First-principles data

crystal & system & functional & remark & result \\
\hline
OH-terminated amorphous Al₂O₃ (7.2 OH nm⁻²) & F atom (bonded to Xe, and to Al of the surface) of intact adsorbed XeF2, adsorption density 0.90 nm⁻² & r2SCAN ΔSCF on r2SCAN+rVV10 geometries & its lab check passed, but had no case like this; one small patch, and a learned potential made the glass; the surface is metastable, as it has a lower form; at best metastable, as a reacted form is lower; less sure, as electrons probably drifted into a level that the hole pulls down & core-level F 1s binding energy (from the vacuum level of the adsorbate-free surface, calibrated to one measured line) 691.05 eV \\
bare, unpassivated (1̄11) surface of the monoclinic polymorph of HfO₂ & F atom (in F3Si; bonded to Si; one of 2 alike) of reacted SiF4 (split into F3Si (on Hf and O) and F (on Hf)), adsorption density 0.76 nm⁻² & PBEsol ΔSCF on r2SCAN+rVV10 geometries & its lab check passed, but had no case like this; other products may be lower & core-level F 1s binding energy (from the vacuum level of the adsorbate-free surface, calibrated to one measured line) 692.65 eV \\
bare Ru(0001) & F atom (bonded to 3 Ru of the surface) of adsorbed atomic F, coverage 0.99 per nm² & PBEsol ΔSCF on r2SCAN+rVV10 geometries & its lab check passed, but had no case like this & core-level F 1s binding energy (from the Fermi level, calibrated to one measured line) 683.30 eV \\
α-cristobalite SiO2(101) with 4.9 single silanols per nm² & F atom (in F5W; bonded to W; accepting an H bond from O; one of 5 alike) of the adsorbed product of the step O-H* + WF6 → O-WF5* + HF, coverage 0.61 per nm² & HSE06 ΔSCF on r2SCAN+rVV10 geometries & its lab check passed, but had no case like this; the product may have lower forms; less sure, as electrons probably drifted into a level that the hole pulls down & core-level F 1s binding energy (from the vacuum level of the adsorbate-free surface, calibrated to one measured line) 692.20 eV \\